Calculated properties

Calculations on an O vacancy near the interface of ZrO2/SiO2 on Si(001) (0.8 Å on the a-SiO2 side of interface 3, the second one between SiO2 and ZrO2, at a site bonded to 1 Si + 2 Zr) with HSE (remark: one site in one model; this method missed its lab check) yield an isotropic Zr-91 hyperfine coupling of the atom with the most spin (charge state -1) of -39.7 MHz.